Calculated properties

Calculations on MgAgAs-type SnAuLu with PBEsol+SOC yield a density of electronic states g(E) within roughly 0.2 eV on either side of the Fermi level of 0.082 states/eV per atom.